DFT results

According to DFT-PBEsol, the Σ53 (6-41)[11-2] symmetric tilt grain boundary in diamond-cubic Si (remark: from thin grains and few k-points, so it can be tenths of an eV off; may depend on the cell's size) has a highest occupied eigenvalue relative to the bulk VBM of -0.05 eV and a lowest empty level relative to the bulk CBM of 0.16 eV.